Calculated properties

According to harmonic transition-state theory on r²SCAN+rVV10//rev-vdW-DF2, the reaction cyclo[CH2CH2CH2CH2CH2CH]* → cyclo[CH2CH2CH2CH2CHCH]* + H* on Rh(211) (remark: the same calculation in rev-vdW-DF2 missed its lab check on barriers; the slab's lower magnetic state isn't used) has a log10(kf/s⁻¹) at 200 °C of 12.9, a log10(kf/s⁻¹) at 300 °C of 13.0, a log10(kf/s⁻¹) at 400 °C of 13.0 and a lg(k_rev/s⁻¹) at 300 °C, site-normalised, unit coverages of 5.9. According to harmonic transition-state theory on r²SCAN+rVV10//rev-vdW-DF2, CO2* → CO* + O* on Ir(211) (remark: the same calculation in rev-vdW-DF2 missed its lab check on barriers) has a log10(kf/s⁻¹) at 200 °C of 8.4, a log10(kf/s⁻¹) at 300 °C of 9.1, a log10(kf/s⁻¹) at 400 °C of 9.6, a lg(k_rev/s⁻¹) at 300 °C, site-normalised, unit coverages of -3.6 and a log10 of the reactive sticking probability at 300 °C of -0.2. According to harmonic transition-state theory on RPBE//rev-vdW-DF2, the reaction Ti(HN(CH3)2)(N(CH3)2)2(NH2)(Cp)* → Ti(N(CH3)2)2(NH2)(Cp)* + HN(CH3)2* on N/Ti-terminated TiN(100) has a log10(kf/s⁻¹) at 200 °C of 13.0, a log10(kf/s⁻¹) at 300 °C of 13.1, a log10(kf/s⁻¹) at 400 °C of 13.1 and a lg(k_rev/s⁻¹) at 300 °C, site-normalised, unit coverages of -0.6. At the harmonic transition-state theory on r²SCAN+rVV10//rev-vdW-DF2 level, the reaction SiHOC(CF3)(CHC(CF3)(O))* → SiOC(CF3)(CHC(CF3)(O))* + H* on Ru(0001) (remark: the same calculation in rev-vdW-DF2 missed its lab check on barriers) shows a log10(kf/s⁻¹) at 200 °C of 13.0, a log10(kf/s⁻¹) at 300 °C of 13.1, a log10(kf/s⁻¹) at 400 °C of 13.1 and a lg(k_rev/s⁻¹) at 300 °C, site-normalised, unit coverages of 9.7. According to harmonic transition-state theory on r²SCAN+rVV10//rev-vdW-DF2, the reaction Mo((CH3)3CN)2(N(CH3)2)2* → Mo((CH3)3CN)(N(CH3)2)2* + (CH3)3CN* on Mo/N-terminated β-Mo2N(001) (remark: the same calculation in rev-vdW-DF2 missed its lab check on barriers; the program warned about an electronic state) has a log10(kf/s⁻¹) at 200 °C of -1.2, a log10(kf/s⁻¹) at 300 °C of 1.3, a log10(kf/s⁻¹) at 400 °C of 3.1, a lg(k_rev/s⁻¹) at 300 °C, site-normalised, unit coverages of -0.9 and a log10 of the reactive sticking probability at 300 °C of 0.0. According to harmonic transition-state theory on RPBE//rev-vdW-DF2, the surface reaction ZnCl(ads) → Zn(ads) + Cl(ads) on Co(0001) (remark: no saddle was found on the path) has a log10(kf/s⁻¹) at 200 °C of 7.4, a log10(kf/s⁻¹) at 300 °C of 8.4, a log10(kf/s⁻¹) at 400 °C of 9.2 and a lg(k_rev/s⁻¹) at 300 °C, site-normalised, unit coverages of 10.6. At the harmonic transition-state theory on rev-vdW-DF2 level, CF2* → CF* + F* on W(110) (remark: this method missed its lab check on barriers; no saddle, as the path falls straight to the products) shows a log10(kf/s⁻¹) at 200 °C of 12.5, a log10(kf/s⁻¹) at 300 °C of 12.5, a log10(kf/s⁻¹) at 400 °C of 12.5 and a lg(k_rev/s⁻¹) at 300 °C, site-normalised, unit coverages of -8.7. At the harmonic transition-state theory on rev-vdW-DF2 level, the reaction SiH3CH3* → CH3* + SiH3* on Si-terminated C49-TiSi2(021) (axes a < c < b) (remark: this method missed its lab check on barriers) shows a log10(kf/s⁻¹) at 200 °C of -3.2, a log10(kf/s⁻¹) at 300 °C of -0.6, a log10(kf/s⁻¹) at 400 °C of 1.2, a lg(k_rev/s⁻¹) at 300 °C, site-normalised, unit coverages of -9.2 and a log10 of the reactive sticking probability at 300 °C of -13.5. At the harmonic transition-state theory on optB88-vdW//rev-vdW-DF2 level, the reaction Mo(N(CH3)2)2* → Mo(CH3NCH2)(N(CH3)2)* + H* on Si-terminated hexagonal MoSi2(10-11) (remark: the same calculation in rev-vdW-DF2 missed its lab check on barriers; the barrier may be too low, as DFT didn't follow the whole path) shows a log10(kf/s⁻¹) at 200 °C of 3.9, a log10(kf/s⁻¹) at 300 °C of 5.5, a log10(kf/s⁻¹) at 400 °C of 6.7 and a lg(k_rev/s⁻¹) at 300 °C, site-normalised, unit coverages of 4.6. At the harmonic transition-state theory on RPBE//rev-vdW-DF2 level, the reaction CH3CHCHC* → CH2CHCHC* + H* on Si-terminated CoSi2(111) shows a log10(kf/s⁻¹) at 200 °C of 2.0, a log10(kf/s⁻¹) at 300 °C of 4.0, a log10(kf/s⁻¹) at 400 °C of 5.4 and a lg(k_rev/s⁻¹) at 300 °C, site-normalised, unit coverages of 6.3. According to harmonic transition-state theory on optB88-vdW//rev-vdW-DF2, the reaction HI* → H* + I* on Al/Ni-terminated NiAl(110) precovered with 10.7 O per nm² (0.94 nm² cell) (remark: the same calculation in rev-vdW-DF2 missed its lab check on clean surfaces' barriers; the surface itself rearranges; an adsorbed state may be short-lived; the saddle is mainly another motion than the bond's breaking) has a log10(kf/s⁻¹) at 200 °C of 11.7, a log10(kf/s⁻¹) at 300 °C of 11.9 and a log10(kf/s⁻¹) at 400 °C of 12.1. At the harmonic transition-state theory on optB88-vdW//rev-vdW-DF2 level, breakdown of CH2CH already adsorbed on Al-terminated θ-CuAl2(001) into co-products CH2* and CH* (remark: the same calculation in rev-vdW-DF2 missed its lab check on barriers) shows a log10(kf/s⁻¹) at 200 °C of -2.5, a log10(kf/s⁻¹) at 300 °C of 0.3, a log10(kf/s⁻¹) at 400 °C of 2.3 and a lg(k_rev/s⁻¹) at 300 °C, site-normalised, unit coverages of -4.0.